With r²SCAN, we obtain for the Co_Ru defect in RuAl6 [Cmcm] (1 out of 4) an electronic density of states near the Fermi level (within about 0.4 eV) of 0.284 states/eV per atom.
Calculations on InCuGa2O4 [P-1] with HSE06 yield an electronic density of states near the Fermi level (within about 0.4 eV) of 0.051 states/eV per atom.
Calculations on the Fe_Ni defect (site 1 of 2) in Ni3AgAl4 [P4/mmm] (1 out of 12) with GGA-PBEsol yield an electronic density of states near the Fermi level (within about 0.4 eV) of 0.377 states/eV per atom, a DOS spin polarization near E_F of 1.03 %, a total spin magnetic moment of the cell of 1.159 μB and a maximum local spin moment of 0.980 μB.
Calculations on the neutral V_Ag defect (next to 12 Ag) in CrAg7 [Fm-3m] (supercell size: 32 atoms) with r²SCAN+rVV10 yield an electronic density of states near the Fermi level (within about 0.4 eV) of 0.286 states/eV per atom, a DOS spin polarization near E_F of -5.49 %, a total spin magnetic moment of the cell of 18.42 μB and a maximum local spin moment of 4.182 μB.